Simulation summary

| crystal | space group | system | theory | remark | surface energy [J/m2] |
|---|---|---|---|---|---|
| Na2Tl3Br5 | C2/m | (100) surface, 12.7 Å film | r²SCAN+SOC | doubtful: it includes the strain energy of another functional's geometry | 0.20 |
| CsPSSe2(110) slab | No. 71 | 22.7 Å film | GGA-PBEsol | - | 0.08 |
| V8W | I4/mmm | (101) surface, 11.3 Å film | HSE06 | doubtful: it includes the strain energy of another functional's geometry | 2.75 |
| Nb2CN(110) slab | No. 36 | 4.1 Å film | GGA-PBEsol | - | 2.66 |
| Pd2Au3Sn2 | C2/m | (001) surface, 7.7 Å film | GGA-PBEsol | - | 1.09 |
| scandium tantalate(100) slab | No. 31 | 5.9 Å film | rMS-RPBEl | doubtful: it includes the strain energy of another functional's geometry | 0.42 |
| Al2BiSbO8(010) slab | No. 65 | 9.8 Å film | r²SCAN | - | 0.89 |
| CaScTiPt2(100) slab | No. 119 | 8.7 Å film | r²SCAN | - | 1.39 |